CHCHO* fragmentation step giving HCO* + CH* on an Ir(100) slab / optB88-vdW//rev-vdW-DF2 (remark: not checked against measurements) / reaction energy (each species adsorbed separately) -0.52 eV
HfZrO4 (space group Pc), La on Hf's site next to La on Zr's site, an ordered alloy, in its lowest form at each charge / r2SCAN meta-GGA (remark: the pair may not be bound; its two charges lie on unlike sites or axes; not checked against measurements) / transition level above valence band (0/-2) 0.35 eV / pressure coefficient of the transition level's height above the valence band (0/-2) 1 meV/GPa / pressure coefficient of the transition level's depth below the conduction band (0/-2) 12 meV/GPa
alpha-Al2O3 (space group R-3c), Ga on Al's site next to Ge on Al's site, charge 0, spin 1/2, about C3 symmetry, nucleus: Ge with 6 O at 1.97 to 2.12 Å, part of the defect and with the most spin / PBEsol on HSE06 geometries (remark: this charge is never the stable one) / quadrupole coupling eQVzz/h of ⁷³Ge -11.9 MHz / net spin on the atom (in its Voronoi cell) 0.363 electrons
amorphous GaZnO_x (Ga/Zn = 2/1), O atom (neighbours Zn at 1.96 Å (which has 5 O), Zn at 1.98 Å (5 O), Ga at 2.00 Å (4 O), Zn at 2.02 Å (4 O)), no defects, quench #2, broadening = 1 eV, energy calibrated to expt. ZnO peak / LAK with a full core hole on r2SCAN geometries (remark: such values missed their lab check; a learned potential made the glass) / onset of the O K-edge absorption (where the cross-section reaches 0.25 Mb) 532.03 eV / centroid of the O K-edge absorption (over 528 to 548 eV) 538.81 eV / peak energy of the O K-edge absorption (1st of 3 peaks) 535.8 eV / peak energy of the O K-edge absorption (2nd of 3 peaks) 539.2 eV / peak energy of the O K-edge absorption (3rd of 3 peaks) 546.3 eV
insertion WBr5(g) + SiF2(g) → W(SiBrF2)Br4(g) / r2SCAN-D4//ωB97X-D3(BJ) (remark: the same calculation in ωB97M-V missed its lab check on transition metals' reaction enthalpies; strong spin-orbit coupling is left out; an atom bridges the metal and another atom in the product) / reaction enthalpy at 298 K -163.4 kJ/mol
initially bare In0.5Ga0.5As(110), after adsorbing 4.1 Cl per nm², removal of one surface atom as InCl3(g), 1.46 nm² cell / RPBE//r2SCAN+rVV10 (remark: not checked against measurements; a rebuilt layer, which a real surface needn't reach; an upper bound; the alloy is an ordered stand-in) / removal energy (at the easiest site found, with any ligands taken from the surface) 1.49 eV
3C-SiC (F-43m) with Be on 6.25% of the Si sites (3.0×10²¹ cm⁻³), periodic array of neutral dopants, at the undoped r2SCAN lattice, site symmetry -43m, no spin-orbit coupling / LAK on r2SCAN geometries (remark: not checked against measurements; another form is close in energy, and other methods may prefer it) / shift on doping of the lowest level into which the valence band edge splits (minority spin) -0.590 eV / spectral weight of the lowest level into which the valence band edge splits (minority spin) 17 % / shift on doping of the second-lowest level into which the valence band edge splits (minority spin) 0.392 eV / spectral weight of the second-lowest level into which the valence band edge splits (minority spin) 82 %
tetragonal Al3Ru2 (space group #139), vacancy-assisted Pd migration, starting from Pd_Al + V_Al, lowest-energy pair with Pd moved to the Ru site / r2SCAN meta-GGA (remark: this method missed its lab check; an upper bound) / activation energy of diffusion at a fixed vacancy concentration 0.86 eV